Calculated properties

* AlInSc2O6 (R3, #146), constrained to the Sc2GaAlO6 lattice: r2SCANh theoretical smallest direct gap 5.777 eV
* Ga6Ni6Sb (Immm, #71): GGA-PBE largest spin moment on one atom 0.000 μB
* ReMo (P3m1, #156): GGA-PBE lattice constant a 2.775 Å, lattice constant c 9.274 Å, density 15.15 g/cm³, mean distance to the nearest neighbour 2.743 Å, shortest distance from Mo to its first shell of neighbours 2.775 Å, longest distance from Mo to its first shell of neighbours 2.907 Å
* ordered InP0.5As0.5 (P3m1, #156): r²SCAN elastic constant C33 119.5 GPa, elastic constant C44 27.56 GPa, Poisson's ratio (Hill average) 0.285, Vickers hardness (empirical estimate) 4.760 GPa, longitudinal speed of sound in a polycrystal 4.517 km/s, transverse speed of sound in a polycrystal 2.476 km/s
* Sn3Ge2C9 (R3m, #160), 1 GPa: vdW-DF2 density of states within about 0.4 eV of the Fermi level 0.122 states/eV per atom
* Zr2SrBa3O8 (Amm2, #38): r²SCAN (remark: doubtful) hole mass (harmonic mean over directions) 1.988 m_e
* Zn3Be3SSe5 (P3m1, #156): GGA-PBE hole mass (harmonic mean over directions) 0.416 m_e
* CoRu (P4/nmm): GGA-PBEsol density 11.18 g/cm³, mean distance to the nearest neighbour 2.490 Å, lattice constant a 2.600 Å, lattice constant c 7.031 Å, mean distance from the Ru site to its 12 nearest neighbours 2.599 Å
* TiSiC2 (P3m1, #156): HSE theoretical band gap 1.73 eV
* AsP4TaO10 (Pc, #7): GGA-PBE formation energy -1.65 eV per atom
* Hf2MgO5 (Cmcm, #63), -0.5% biaxial strain parallel to (010): GGA-PBEsol electron effective mass 0.49 electron masses
* Nb2MgO6 (P-42_1m, #113), +2.25% [110] uniaxial strain: GGA-PBE mean transverse strain -0.323 %